At the r²SCAN+rVV10 on rescaled r²SCAN geometries level, B trapped at a vacancy of Pd in Pd2Si [P-62m] (the lowest of the inequivalent Pd sites, B next to 2 Si and 4 Pd) (remark: not checked against measurements; a site further from the vacancy may bind it more) shows a vacancy trapping energy of interstitial boron neglecting zero-point energy (positive when trapping is favorable) of -0.04 eV and a zero-point-corrected vacancy binding energy E_bind of interstitial B (ZPE from r2SCAN, positive when binding is favorable) of -0.04 eV.

According to PBEsol (partly with r²SCAN force constants) + T-matrix and Boltzmann transport, a beryllium substitutional on zinc in ZnInGaO₄ [R3m] (RTA, T = 300 K, defect concentration 1×10²⁰ cm⁻³, charge state 0, ordered model) (remark: the same calculation in r2SCAN missed its lab check; the real, disordered material conducts heat much less well) has a Λ_ph at 50% cumulative κ_ph of 200 nm.

At the PBEsol on HSE06 geometries level, a complex of a fluorine substitutional on oxygen and a germanium substitutional on aluminum in α-Al₂O₃ (q = -1, S = 1/2, approximately C1 symmetry) (remark: this charge is never the stable one) shows a net spin magnetization summed over all Al sites of 0.08 electrons, a net spin magnetization summed over all F sites of 0.02 electrons, a net spin magnetization summed over all Ge sites of 0.52 electrons and a net spin magnetization summed over all O sites of 0.38 electrons.

According to transition-state theory on HSE06-D3(BJ)//r²SCAN+rVV10, the reaction O-Mn(iPr-amd)* + H2O + H2O → O-Mn(OH)* + HiPr-amd + H2O (co-reactant's ligand exchange; following O-H* + Mn(iPr-amd)2 → O-Mn(iPr-amd)* + HiPr-amd; the grafted Mn is bonded to one O and one OH of the surface; iPr-amd = N,N'-diisopropylacetamidinato) on α-cristobalite SiO2(101) with 4.9 single silanols per nm² (1.63 nm² cell) (remark: r2SCAN+rVV10 missed its lab check on barriers; a barrierless path may exist; a lower path may exist; the products lie above the transition state) has a log k (base 10, s⁻¹) referenced to the adsorbed state, T = 100 °C of 7.0, a log k (base 10, s⁻¹) referenced to the adsorbed state, T = 200 °C of 8.0, a log k (base 10, s⁻¹) referenced to the adsorbed state, T = 300 °C of 8.6 and a log k (base 10, s⁻¹) referenced to the adsorbed state, T = 400 °C of 9.0.

At the r²SCAN+rVV10 level, the band of the antisymmetric C-H stretch of CH2 bonded to C and Ir (one mode per cell) at the reacting site before the step ZnEt* → Zn* + Et* (earlier: ZnEt2 dissociates at its bond to Et) on bare iridium (111) substrate (A_cell = 1.0 nm²) (remark: not checked against measurements; noisy force constants) shows a per-cell infrared absorption intensity for light polarized normal to the surface of 0.0 km/mol.

According to rev-vdW-DF2, on-surface decomposition of Al(N(CH₃)₂)3F* to Al(N(CH₃)₂)2F* and N(CH₃)₂* on the Al-terminated D023 ZrAl₃(110) slab has a transition-state Al–N bond length for the bond being broken of 2.71 Å, a magnitude of the imaginary frequency at the transition state in the rigid-slab approximation of 95 1/cm, a q_ads(TS), net Bader charge of -1.61 e and a zero-point energy correction to the forward activation energy of -0.06 eV.

According to r²SCAN, an In atom (with a share of the trapped electrons; neighbours O at 2.17, 2.18, 2.19 and 2.30 Å; nearest metal In at 2.87 Å; 2.07 Å from the defect) at an O vacancy holding one H (charge -1; as H on metal; the missing O was bonded to 4 In; nearest metals In at 2.0 Å, In at 2.1 Å, In at 2.3 Å, In at 2.4 Å and In at 3.8 Å) in amorphous In-Ga oxide (In:Ga = 1:1) (remark: a learned potential made the glass; it may ionize in a larger cell; metals trap two of the electrons, and in HSE06 such forms are almost never as stable as charge +1) has a Δn_s in the atomic sphere relative to the same atom without the defect of 0.12.

According to B3LYP-D4/C-PCM, the second transition state in the aqueous cleavage of the Si-O bond of Si(OH)3-OH by H3PO4 (6 further explicit waters, etchant at 1 mol/L, associative path; at this point: H transfer) has a silicon–oxygen separation along the bond to the leaving group of 1.831 Å and an imaginary frequency magnitude of 520 1/cm.

At the r²SCAN level, SnO₂ [P4₂/mnm] (rutile-type structure, uniaxial tension along [100], other stresses relaxed) shows a tensile stress (true) at 15% extension of 19.4 GPa, a tensile stress (true) at 17.5% extension of 21.9 GPa, a tensile stress (true) at 20% extension of 23.9 GPa and a tensile stress (true) at 22.5% extension of 25.4 GPa.

According to HSE, a selenium substitutional on oxygen in monoclinic ZrO₂ (O site, CN = 3 (Zr), d_avg = 2.09 Å, M = 1 μB (q = +1), 0 μB (q = 0)) (remark: it has rearranged away from the named sites; one charge is never the lowest (negative U); such energies were too low in their lab check) has a vertical emission energy for recombination of a conduction band electron with the defect in charge state +1 of 2.03 eV and a vertical absorption energy for exciting an electron from the defect at charge 0 to the conduction band of 4.27 eV.

According to rev-vdW-DF2, the band of the bend of OH bonded to two Hf (the lower in wavenumber of 2 such; one mode per cell) at the reacting site before the step O-H* + AlMe3 → O-AlMe2* + CH4 on hydroxylated m-HfO₂(-111) with 2.3 terminal and 2.3 bridging OH groups per nm² (A_cell = 1.3 nm²) (remark: not checked against measurements) has a per-cell infrared absorption intensity for light polarized normal to the surface of 29 km/mol.

According to r²SCAN, a Ga atom (bonded to 5 O at 1.89 to 2.07 Å) in Ga₂O₃ in the amorphous phase (defect-free, melt-quenched sample 7) (remark: such values missed their lab check; a learned potential made the glass) has a gallium-71 quadrupolar coupling C_Q of -17.0 MHz and an asymmetry parameter of the nuclear quadrupole interaction of 0.59.

According to r²SCAN+rVV10, the reaction S-H* + SiH3(NiPr2) → S-SiH3* + HNiPr2 (first ligand exchange) on SH/H-terminated Ge(100)-(2×1), one of each per dimer, with all SH groups on the same side of the dimer row (lateral cell area of 1.28 nm²) (remark: this method missed its lab check on barriers) has an energy barrier measured from the adsorbed state of 0.29 eV, a transition state energy with respect to the isolated reactants of -0.23 eV, a reverse activation energy from the adsorbed products of 0.72 eV and a ΔE‡_overall, largest rise from any state to a subsequent one, desorption step included of 0.44 eV.

According to LAK with a full core hole on r²SCAN geometries, an O atom (neighbours Ga at 2.00 Å (which has 5 O), In at 2.09 Å (5 O), In at 2.15 Å (5 O), In at 2.36 Å (6 O)) in amorphous indium gallium zinc oxide with an atomic ratio of In:Ga:Zn = 10:1:1 (quenched structure 6, no defects, broadening of 1 eV, energy axis shifted so the ZnO peak matches experiment) (remark: not checked against measurements; a learned potential made the glass) has an O K-edge XANES peak height (absolute cross section, peak 1 of 2) of 0.97 Mb and an O K-edge absorption cross section at the 2nd of 2 peaks of 0.76 Mb.

According to r²SCAN+rVV10 on r²SCAN geometries, an extra Ru atom in amorphous Y2Si2O7 (charge +2, mean over cells) (remark: not checked against measurements; a learned potential made the glass; a lower path may be missing) has a ΔE‡ for 10 Å migration from the lowest-energy site of 2.89 eV.

According to RPBE//r²SCAN+rVV10, the etch step (*N)2Si(OH)2 + H2O(g) + NH3(g) → (*N)Si(OH)3 + *NH + NH3(g) (H2O breaking the Si-N back bond, with NH3 as the proton's relay; once the site has reacted with 1 H2O; the site also has a dative bond to *NH2) on β-Si₃N₄(0001) surface with 6.0 NH₂ and 6.0 NH groups per nm² (A = 1.50 nm² per surface cell) (remark: r2SCAN+rVV10 missed its lab check on barriers; a barrierless path may exist; a higher saddle may lie on the way; a lower path may exist; other bonds change too; the saddle covers only a later part of the step) has an energy barrier from the adsorbed state of 2.87 eV and a TS energy relative to separated reactants of 2.64 eV.